Calculated properties

amorphous InGaZnO4 (cooled at 3 K/ps), In atom (bonded to 5 O; 3.21 Å from the defect) at interstitial H (charge -1; as a hydroxyl; nearest metals Ga at 2.4 Å, Ga at 2.4 Å, Zn at 2.5 Å, In at 3.1 Å and In at 3.2 Å) by DFT-r2SCAN (remark: such values missed their lab check, which had only other elements; a learned potential made the glass; metals trap two of the electrons, and in HSE06 such forms are almost never as stable as charge +1; includes a lasting rearrangement of the glass; the sign means little, as η is near 1) -> C_Q (e²qQ/h) of ¹¹⁵In 106 MHz, quadrupole asymmetry parameter η 0.94